According to DFT-LDA, neutral sulfur on the antimony site (SSb) in Sb2S3 (No. 166) (S-rich chemical potentials, 35 atoms per supercell, biaxial ε∥ = +1.5% in (0001)) (remark: doubtful: it includes the strain energy of another functional's geometry) has a formation enthalpy of 1.08 eV.